M08-HX run on PbFCl-type NdSF finished: magnetic moment per atom = 1.00 Bohr magnetons per atom
HSE06 run on InFeIr2 [Fm-3m], on the lattice of MgFeIr2 finished: magnetic moment per atom = 1.19 Bohr magnetons per atom